First-principles data

HSE06 + SOC gives mobile electrons in magnesium metasilicate post-perovskite in Cmcm, no. 63 a highest power factor over relaxation time (300 K) of 2.7 ×10¹⁰ W/(m K² s), a highest power factor over relaxation time (600 K) of 7.4 ×10¹⁰ W/(m K² s) and a highest power factor over relaxation time (900 K) of 13 ×10¹⁰ W/(m K² s).